Simulation summary

Crystal  Symmetry  System  Theory  Work function [eV]  experimental value
chromium monosilicide (CrSi)  P2_13, cubic  (100) face, Cr termination above Si  r2SCAN  4.03  CrSi (P213): work function = 3.47 eV (298 K)
TaNb5Sb2(100) surface  P-4m2, tetragonal  half a plane of Nb termination above TaNbSb  r2SCAN  3.79  -
SrZrP2  R-3m  (10-11) surface, ending in P over Zr  r2SCAN  5.36  -
L10 PdZn  P4/mmm  (100) surface, ending in half a plane of Pd over Zn  r2SCAN  3.98  -
Sc2CrB6(110) surface  Pbam, orthorhombic  B termination above ScCrB  r2SCAN  3.92  -
G-phase Ti6Co7Al16(100) surface  -  half a plane of Co termination above Ti  r2SCAN  4.36  -
YPS  Pnma  (100) surface, ending in P over YS  r2SCAN  3.73  -
Sn4Se3S2(101) surface  C2/m, monoclinic  Sn4Se3S2 termination above Sn4Se3S2  r²SCAN+rVV10  4.76  -
HfTaCr4  F-43m  (111) surface, ending in Hf over Cr  r2SCAN  3.45  -
LaCoGe3  I4mm  (001) surface, ending in La over Ge  r2SCAN  2.66  -
Y3Cu2  Cmmm  (001) surface, ending in YCu2 over 2 Y  r2SCAN  3.34  -
type-I clathrate Ba4Au3Si20(100) surface  -  2 Si termination above 4 Si  r2SCAN  4.60  -
Ca3LaIr(001) surface  C2/m, monoclinic  Ca termination above La  r2SCAN  2.73  -
Ba6ZnAl(101) surface  I4/mmm, tetragonal  Ba termination above Zn  r2SCAN  2.36  -
Hf4BN3  Pm-3m  (210) surface, ending in Hf2BN over Hf2N2  r2SCAN  3.25  -
GeSe2F5(010) surface  C2/m, monoclinic  GeSe2F5 termination above GeSe2F5  r²SCAN+rVV10  7.22  -